BLYP run on Ta3W2Fe in P4/mmm, neutral W vacancy, 24-atom cell, from the pure elements (remark: doubtful: it includes the strain energy of another functional's geometry) finished: formation energy E_f = 2.00 eV
r2SCAN+D3(BJ)-ATM run on YSc3Al4N8 in Cm, neutral Sc vacancy (site 2 of 3), 64-atom cell, from the pure elements finished: formation energy E_f = 9.13 eV
PET-OMat-S (machine-learned potential) run on MnFe2Al in F-43m, neutral Fe vacancy (next to 4 Fe and 4 Mn), 32-atom cell, from the pure elements finished: formation energy E_f = 1.65 eV
DFT-PBEsol run on CuAlSe2 in P42/m, neutral Al-on-Se antisite, 32-atom cell, from the pure elements finished: formation energy E_f = 2.94 eV
r2SCAN+D3(BJ) run on TaSn4Se10 in P-3m1, neutral Se vacancy (site 4 of 5), 45-atom cell, from the pure elements (remark: doubtful: the cells may differ in a second way, such as a distortion that only some of them made, so their differences needn't come from the stated change) finished: formation energy E_f = 1.34 eV
DFT-PBEsol run on TaNbMo₂C₃ (tantalum niobium molybdenum carbide) in #160, neutral Mo vacancy (VMo) (3-fold site), 28-atom cell, from the pure elements finished: formation energy E_f = 2.30 eV
DFT-PBEsol run on Cd₃Hg₃S₅Te in #156, neutral Cd vacancy (VCd) (site 2 of 3), 36-atom cell, from the pure elements finished: formation energy E_f = 3.48 eV
DFT (r2SCAN) run on AsP₃ in #146, neutral antisite As on the P sublattice (AsP), 36-atom cell, As-rich finished: formation energy E_f = 0.12 eV
DFT (LDA) run on Ca₂Cu₄ZnSi₃ (calcium copper zinc silicide) in #115, neutral Si vacancy (VSi) (4-fold site), 30-atom cell, from the pure elements (remark: doubtful: it includes the strain energy of another functional's geometry) finished: formation energy E_f = 2.50 eV
DFT (LDA) run on Cs₂LiCoC₆N₆ in #225, neutral N vacancy (VN), 32-atom cell, from the pure elements (remark: doubtful: it includes the strain energy of another functional's geometry) finished: formation energy E_f = 5.30 eV
DFT (LDA) run on double perovskite Cs₂NaBiF₆, neutral Cs vacancy (VCs), 30-atom cell, from the pure elements (remark: doubtful: it includes the strain energy of another functional's geometry) finished: formation energy E_f = 6.13 eV
DFT-PBEsol run on CaZnSbH in #156, neutral antisite Zn on the Ca sublattice (ZnCa), 36-atom cell, from the pure elements finished: formation energy E_f = 3.61 eV
r2SCAN+rVV10 run on W3MoS3Te5 in P1, neutral S vacancy (site 1 of 3), 24-atom cell, from the pure elements finished: formation energy E_f = 3.80 eV
DFT (LDA) run on LiRuF₆ (lithium ruthenium fluoride) in #149, neutral H at an interstitial site (Hᵢ), 24-atom cell, from the pure elements finished: formation energy E_f = -1.35 eV
WC run on Cd₆S₅Se in #8, neutral Cd vacancy (VCd) (site 3 of 6), 36-atom cell, from the pure elements (remark: doubtful: it includes the strain energy of another functional's geometry) finished: formation energy E_f = 3.99 eV
DFT-PBEsol run on Au₅AgGa₂ intermetallic in #140, neutral Ga vacancy (VGa), 32-atom cell, from the pure elements finished: formation energy E_f = 0.40 eV
DFT (r2SCAN) run on Na₂AcBiSe₄ (sodium actinium bismuth selenide) in #10, neutral O at an interstitial site (Oᵢ), 32-atom cell, from the pure elements finished: formation energy E_f = -0.95 eV
optB88-vdW run on Sc₂GeO₅ in #15, neutral O vacancy (VO) (site 5 of 8), 48-atom cell, from the pure elements (remark: doubtful: it includes the strain energy of another functional's geometry) finished: formation energy E_f = 4.17 eV
hybrid DFT (HSE06) run on PtPd8 in I4/mmm, neutral Pd vacancy (next to 10 Pd and 2 Pt), 27-atom cell, Pd-rich (remark: doubtful: it includes the strain energy of another functional's geometry) finished: formation energy E_f = 1.28 eV
DFT (LDA) run on Sr₂AgBi intermetallic in #225, neutral H at an interstitial site (Hᵢ), 32-atom cell, from the pure elements (remark: doubtful: it includes the strain energy of another functional's geometry) finished: formation energy E_f = 0.09 eV
r2SCAN+SOC run on Pd₁₃Tl₉ intermetallic in #164, neutral Pd interstitial (Pdᵢ), 44-atom cell, Tl-rich (remark: doubtful: it includes the strain energy of another functional's geometry) finished: formation energy E_f = 1.17 eV
SevenNet-l3i5 (machine-learned potential) run on ScNi₆P₄ (scandium nickel phosphide) in #187, neutral antisite Ni on the P sublattice (NiP) (9-fold site), 33-atom cell, from the pure elements finished: formation energy E_f = 1.68 eV
hybrid DFT (HSE06) run on MgLa₁₂Al₃ intermetallic in #123, neutral Al vacancy (VAl) (site 1 of 2), 32-atom cell, from the pure elements (remark: doubtful: it includes the strain energy of another functional's geometry) finished: formation energy E_f = 2.77 eV
PET-MAD-S 1.6+D3(BJ) (machine-learned potential) run on Ba₂GeO₂Te₂ in #11, neutral Ge interstitial (Geᵢ), 28-atom cell, from the pure elements finished: formation energy E_f = 2.76 eV